Calculated properties

Crystal  Method  C–C distance at the transition state (breaking bond) [Å]  Rigid-slab imaginary frequency at the first-order saddle point, given as a positive number [cm⁻¹]  q_Bader(ads) at the TS [e]  Change in forward activation energy on including zero-point energy [eV]
the reaction CHCO* → CH* + CO* on Ru(10-11)  rev-vdW-DF2  1.73  277  -0.73  -0.05
dissociation step *CH2CO → *CH2 + *CO on the (111) facet of Rh  rev-vdW-DF2  1.78  421  -0.29  -0.10